Calculated properties

r2SCAN predicts that an ordered alloy with scandium at a site fraction x = 1/4 on the aluminum sublattice of AlN (P6_3mc) (wurtzite, charge-neutral Al3ScN4 supercell, space group P3m1, Sc occupying entire (0001) planes) (remark: a metastable form, as the cell has a lower one with no load; good to about 1 Å³) has a solute-induced change in volume ΔV per atom of scandium, referenced to the pure matrix of 7.6 Å³.